When V_O with 2 La on 2 neighbouring Hf sites near the m-HfO₂(001)/a-SiO₂ interface (0.2 Å into the monoclinic HfO2 from interface 1) is calculated with r²SCAN (remark: one site in one model; the defect moves or rebonds away from this site; the same calculation in HSE06 missed its lab check), the defect level (0/-2) measured from the valence band edge of monoclinic HfO₂ is 3.79 eV.